amorphous Ga-Zn oxide (Ga:Zn = 1:5), H atom (neighbours Zn at 1.62 Å (which has 3 O), Zn at 1.71 Å (3 O); nearest O at 2.53 and 2.73 Å) at interstitial H (charge -1; as H on metal; nearest metals Zn at 1.6 Å, Zn at 1.7 Å, Zn at 2.5 Å, Zn at 3.0 Å and Ga at 3.0 Å)
functional: LAK on r2SCAN geometries
remark: such values missed their lab check, which had only other elements; a learned potential made the glass; usually not the lowest form at this charge; includes a lasting rearrangement of the glass
quadrupole coupling C_Q of ²H: 0.061 MHz
field-gradient asymmetry η: 0.53

surface reaction CCCC(C)O* → CCCCC* + O* over η2-CuAl(001) (Al/Cu termination, b < c < a setting)
functional: harmonic transition-state theory on rev-vdW-DF2
remark: this method missed its lab check on barriers; the surface itself rearranges
log10 of the forward rate constant in s⁻¹ (200 °C): 1.4
log10 of the forward rate constant in s⁻¹ (300 °C): 3.5
log10 of the forward rate constant in s⁻¹ (400 °C): 5.0
log10 of the backward rate constant in s⁻¹ (300 °C, per site at unit coverages): -4.1

H_i in the interface region of HfO₂ on Ga-terminated GaAs(001), 5.4 Å into the GaAs from interface 2, the lower cation-terminated (001) face of GaAs against HfO2, bonded to 1 As + 1 Ga at charge +1, bonded to 1 Ga at charge -1
functional: hybrid DFT (HSE06)
remark: one site in one model; this method missed its lab check
isotropic As-75 hyperfine coupling of the atom with the most spin (charge state 0): 313.9 MHz

α-cristobalite SiO2(101) with 4.9 single silanols per nm², band of the O-H stretch of weakly hydrogen-bonded OH bonded to Si (the lower in wavenumber of 2 such; 3 modes per cell) at the reacting site before the step O-H* + Si(nPr)(OMe)3 → O-Si(nPr)(OMe)2* + MeOH, 1.6 nm² cell
functional: DFT (PBEsol)
mean length of the stretching bonds: 0.985 Å

baddeleyite-type hafnium(IV) oxide, (Nb_Hf–Oᵢ) defect complex, charge -2, spin 1/2, about C1 symmetry, nucleus: Nb with 8 O at 2.03 to 2.37 Å, part of the defect and with the most spin
functional: DD-PBE0 on HSE06 geometries
remark: transition-metal guests' couplings missed their lab check; much of the isotropic part may be the PAW potential's error; the PAW potential put a test molecule's isotropic part far off; the orbital term is left out, and may be large
isotropic ⁹³Nb hyperfine coupling a: -241 MHz

alpha-Al2O3 [R-3c], Ca on Al's site next to N on O's site, charge +1, spin 1/2, about C1 symmetry, nucleus: Al with 4 O at 1.75 to 2.13 Å and 1 N at 1.88 Å, 1.88 Å from the atom with the most spin
functional: r2SCAN on HSE06 geometries
remark: this charge is never the stable one
quadrupole coupling eQVzz/h of ²⁷Al: 8.50 MHz
net spin on the atom (in its Voronoi cell): -0.002 electrons

gaseous BF2Br, name: bromodifluoroborane
functional: binary-encounter-Bethe (BEB) theory on G0W0 levels//ωB97X-D3(BJ)
remark: not checked against measurements
total electron-impact ionization cross section at 12 eV: 0.0250 Å²
total electron-impact ionization cross section at 15 eV: 0.702 Å²
total electron-impact ionization cross section at 20 eV: 2.06 Å²
total electron-impact ionization cross section at 30 eV: 4.44 Å²
total electron-impact ionization cross section at 50 eV: 6.63 Å²
total electron-impact ionization cross section at 70 eV: 7.29 Å²

the product complex of the gas-phase silylation Ni(tmeda)Cl2 + SiH4 → Ni(tmeda)(SiH3)Cl + HCl, triplet; tmeda: tetramethylethylenediamine
functional: PW6B95-D3(BJ)//ωB97X-D3(BJ)
remark: not checked against measurements
enthalpy at 298 K relative to the separated reactants: 104.8 kJ/mol

clean InP(001)-2×4 with mixed dimers, neutral O atom on P's site, 2.77 nm² cell
functional: r2SCAN+rVV10
remark: this method missed its lab check
segregation energy from the seventh atomic layer to the third atomic layer (negative if favourable): -0.72 eV
segregation energy from the seventh atomic layer to the fifth atomic layer (negative if favourable): -0.24 eV

Si-rich a-SiN:H with 13 at.% H (Si₅₂N₅₆H₁₆ model), reaction Si-Si + HCl → Si-Cl + H-Si of one molecule with one Si-Si bond, at one 2.43 Å bond picked for a low transition state, with the attacked Si bonded to 1 H, 2 N and 1 Si, and the leaving Si to 3 N and 1 Si at angles of 91°, 98° and 145° to the bond
functional: r2SCAN on r2SCAN+rVV10 geometries
remark: not checked against measurements; the glass is a bond-switching model
energy of the molecule beside the bond before it reacts (relative to the free gas and the empty glass): -0.12 eV

alpha-quartz germanium(IV) oxide [P3₁21], Y_Ge defect, charge 0, spin 1/2, about C1 symmetry, nucleus: Ge with 4 O at 1.70 to 1.77 Å, 4.03 Å from the atom with the most spin
functional: PBEsol on HSE06 geometries
remark: a lower, rearranged state exists; the isotropic part lacks core polarization
isotropic ⁷³Ge hyperfine coupling a: 4.34 MHz
axial ⁷³Ge hyperfine coupling b (A∥ = a + 2b): -0.14 MHz

Ti on W's site in free-standing monolayer WS2 (2H) under 2% biaxial compression
functional: rev-vdW-DF2
remark: such values missed their lab check
transition level above valence band (0/-1): 0.63 eV
transition level below conduction band (0/-1): 1.24 eV
transition level relative to the vacuum level (0/-1): -5.21 eV
transition level above valence band (-1/-2): 1.59 eV
transition level below conduction band (-1/-2): 0.28 eV
transition level relative to the vacuum level (-1/-2): -4.25 eV

a-In-Ga-O (cation ratio In:Ga = 2:1), O atom (bonded to 3 In and 1 Ga; 2.99 Å from the defect) at an O vacancy holding one H (charge +1; as H on metal; the missing O was bonded to 2 In and 2 Ga; nearest metals Ga at 1.8 Å, In at 2.2 Å, Ga at 2.3 Å, In at 2.4 Å and Ga at 3.4 Å)
functional: LAK on r2SCAN geometries
remark: such values missed their lab check; a learned potential made the glass; the structure isn't a minimum in HSE06; the sign means little, as η is near 1
quadrupole coupling C_Q of ¹⁷O: -3.11 MHz

amorphous indium gallium zinc oxide with an atomic ratio of In:Ga:Zn = 1:1:4, O atom (of a hydroxyl; neighbours Ga at 1.87 Å (which has 4 O), Ga at 1.94 Å (5 O); H at 0.990 Å; 0.99 Å from the defect) at interstitial H (charge +1; as a hydroxyl; nearest metals Zn at 2.3 Å, Ga at 2.4 Å, Zn at 2.5 Å, Ga at 2.6 Å and Zn at 3.1 Å)
functional: DFT (r2SCAN)
remark: such values missed their lab check; a learned potential made the glass; includes a lasting rearrangement of the glass
quadrupole coupling C_Q of ¹⁷O: 7.39 MHz
field-gradient asymmetry η: 0.59

antiparallel (AP) bilayer CaI₂ at 50% of the sliding displacement from AbC/AcB to AbC/BaC, sites lettered from the bottom, anions in capitals
functional: r2SCAN+rVV10
remark: not checked against measurements
energy relative to AbC AcB stacking: 15.79 meV per unit cell
interlayer spacing between the facing atomic planes: 3.625 Å

Si(100)-(2×1):H with H–Si–Si–H dimers, C atom (in a molecule with no bond to the surface; bonded to 3 H and N; one of 10 alike) of intact adsorbed Ta(NMe2)5, coverage 0.85 per nm²
functional: r2SCAN ΔSCF on r2SCAN+rVV10 geometries
remark: its lab check passed, but had no case like this
core-level C 1s binding energy (from the vacuum level of the adsorbate-free surface, calibrated to one measured line): 289.74 eV